DFT results

r²SCAN+U, averaged at 300 K run on Cr5In3O12 [I2_13, cubic] finished: mean hole mass = 24.35 mₑ
r²SCAN+rVV10 run on Cs2OS2Si [C2/m, monoclinic] finished: calculated band gap = 3.90 eV
r²SCAN+rVV10 run on AgF5Si [I-4, tetragonal] finished: volume = 12.8 Å³ per atom
r2SCAN run on HgInNb4Ti2 [Pmmm, orthorhombic] finished: net moment = 0.00 μB per atom
HSE06 run on AgCdSe2Tl [I-4m2, tetragonal] finished: calculated band gap = 1.47 eV
r²SCAN, from the optical spectrum run on NiPd2Te2 [Ibam, orthorhombic] finished: plasma energy of the free electrons = 3.64 eV
r²SCAN+rVV10 run on K2Mo5S6Ta [Pm, monoclinic] finished: volume = 20.9 Å³ per atom
HSE06 run on BaSrTi2O6 [Cm] finished: volume = 12.4 Å³ per atom
HSE06 run on GeInO6Sb [P4_2nm, tetragonal] finished: calculated least direct gap = 2.74 eV, density = 6.73 g/cm³, energy above competing phases = 46 meV/atom
PBEsol, from the optical spectrum run on InLiMg [I4mm, tetragonal], wavelength: 800, thickness: 10 finished: plasma energy of the free electrons = 6.35 eV
r2SCAN run on C2MgO6Pb [R-3, rhombohedral] finished: calculated band gap = 4.81 eV
HSE06 run on Cd2O6SbSc [R3, rhombohedral] finished: calculated least direct gap = 3.68 eV, density = 6.66 g/cm³, energy above competing phases = -6 meV/atom
r²SCAN, harmonic run on NaS2Sc [R-3m, rhombohedral] finished: ratio of the lowest phonon gap's upper edge to its lower (1 if there is no gap) by r2SCAN = 1, top of the phonon spectrum by r2SCAN = 386 cm⁻¹, lowest optical phonon at Γ (negative if imaginary) by r2SCAN = 145 cm⁻¹, mean frequency of Na's vibrations by r2SCAN = 164 cm⁻¹, root-mean-square displacement of Na along one axis at 298 K by r2SCAN = 0.121 Å, root-mean-square displacement of Na along one axis at 0 K by r2SCAN = 0.0689 Å
HSE06+D3 run on BF4H3Zn2 [Cm, monoclinic] finished: volume = 11.8 Å³ per atom
PBEsol run on CoLaSn2 [Cmcm, orthorhombic] finished: net moment = 0.00 μB per atom
r2SCAN run on CaSi2Zn2 [I4/mmm, tetragonal] finished: density = 4.22 g/cm³, energy above competing phases = 10 meV/atom, cohesive energy = 3.21 eV/atom, states at Fermi level = 0.14 per eV per atom
r²SCAN+rVV10 run on CSnY2 [P6_3/mmc, hexagonal] finished: density = 5.75 g/cm³, energy above competing phases = 62 meV/atom, cohesive energy = 5.66 eV/atom, states at Fermi level = 0.27 per eV per atom
DD-r²SCANH with spin-orbit coupling run on O3Sb2 [Pnma, orthorhombic] finished: excess of the least direct gap over the band gap by DD-r2SCANH = 0.08 eV
r2SCAN run on phenakite-type Be2GeO4 finished: electronic permittivity = 2.98, lowest optical vibration at Γ = 126 cm⁻¹, highest vibration at Γ, with the longitudinal shift = 1007 cm⁻¹
r2SCAN run on tetragonal S2Si [I-42d, tetragonal] finished: density = 2.28 g/cm³, cohesive energy = 4.26 eV/atom [experimental value: S2Si (Ibam): cohesive energy 4.21 eV per atom (heats of formation); S2Si (orthorhombic, Ibam): density 2.02 g/cm³]
r2SCAN run on MgNiPdSn2 [P3m1, trigonal] finished: volume = 18.5 Å³ per atom
r²SCAN+rVV10 run on Ba2FHSb2 [Pm, monoclinic] finished: density = 5.11 g/cm³, energy above competing phases = 103 meV/atom, cohesive energy = 3.81 eV/atom, states at Fermi level = 0.05 per eV per atom
r2SCAN run on Ba2GaGe3 [P-6m2] finished: width of the hyperbolic range of photon energy = 0.01 eV, chroma C* = 4, lightness L* = 69, redness a* = -4, yellowness b* = -1, least plasma energy over polarisations = 2.06 eV
PBE run on H4Lu2NSc2 [P-3m1, trigonal], wavelength: 720, thickness: 10 finished: least plasma energy over polarisations = 0.64 eV, reflectance at 720 nm = 31 %, plasmonic quality −ε1/ε2 at 720 nm = 0.00, lightness L* = 66, redness a* = -6, yellowness b* = 6
r²SCAN+rVV10 run on AlAs2Na3 [Ibam, orthorhombic] finished: volume = 23.6 Å³ per atom
an optimally tuned hybrid with spin-orbit coupling run on Tl4HgI2Br4 [P4/mnc] finished: calculated band gap = 2.98 eV
r²SCAN+rVV10 run on B2BaO4 [C2, monoclinic] finished: energy of formation = -2.91 eV per atom
r²SCAN, of the electrons alone, at long wavelengths run on Ca2PdTiO6 [C2/m] finished: refractive index = 2.546, birefringence = 0.474
r2SCAN run on Hg3Li [P6_3/mmc, hexagonal] finished: net moment = 0.00 μB per atom
r²SCAN+rVV10 run on NdS2Tl [Fd-3m, cubic] finished: energy of formation = -1.66 eV per atom
HSE06 with spin-orbit coupling run on AgAuBr2 [C2/m, monoclinic] finished: calculated band gap = 2.56 eV
r2SCAN run on GaRuTcW [F-43m, cubic] finished: net moment = 0.00 μB per atom